DFT results

LaCa in R-3m, no. 166
functional: SOGGA11
ΔE<sub>f</sub>: 0.17 eV/atom

BaSr2Ca3Mg6 in C2/m
functional: TM
ΔE<sub>f</sub>: -0.04 eV/atom

Zr<sub>4</sub>S<sub>7</sub>Te in R3m, no. 160
functional: PBEsol
ΔE<sub>f</sub>: -1.49 eV/atom

IrRh<sub>2</sub>Te<sub>3</sub>S<sub>6</sub> in C2/m, no. 12
functional: optB86b-vdW
remark: doubtful: it includes the strain energy of another functional's geometry
ΔE<sub>f</sub>: -0.35 eV/atom

Sc<sub>3</sub>TaO in Pm-3m, no. 221
functional: r2SCAN
ΔE<sub>f</sub>: -1.11 eV/atom

Ti<sub>3</sub>NbW<sub>2</sub>Al<sub>2</sub> in I4mm, no. 107
functional: r2SCAN
ΔE<sub>f</sub>: -0.28 eV/atom

Mg2CdP2 in P3m1
functional: PBEsol
ΔE<sub>f</sub>: -0.44 eV/atom

BaLaPt<sub>4</sub> in F-43m, no. 216
functional: WC
remark: doubtful: it includes the strain energy of another functional's geometry
ΔE<sub>f</sub>: -0.89 eV/atom

Co2Si in P-62m
functional: revTPSS
remark: doubtful: it includes the strain energy of another functional's geometry
ΔE<sub>f</sub>: -0.41 eV/atom
experimental value: Co2Si (Pnma): formation enthalpy = -0.399 eV/atom (298 K)

Zr2HfIn3 in P4/mmm
functional: r2SCAN
ΔE<sub>f</sub>: -0.38 eV/atom

Sc3Co in P63/mmc
functional: HSE06
remark: doubtful: it relaxed to a cell whose proportions differ from the given one's by over 8%
ΔE<sub>f</sub>: 0.17 eV/atom

K2ThSnSeS3 in Pm
functional: PBEsol
ΔE<sub>f</sub>: -1.37 eV/atom